Calculations on Li2ThGeSe2S2 [P2/m] with hybrid DFT (HSE06) yield a volume per atom of 22.3 Å^3/atom.

With SevenNet-0+D3(BJ) (machine-learned potential), we obtain for SrLa2Te2F4 [I4/mmm] a volume per atom of 21.0 Å^3/atom.

With r2SCAN+D3(BJ), we obtain for Cu3Sn2S2 [R-3m] a volume per atom of 17.2 Å^3/atom.

Calculations on ordered Mg0.75Zn0.25Se [R-3m] (external pressure of 10 GPa) with DFT (PBEsol) yield a volume per atom of 17.6 Å^3/atom.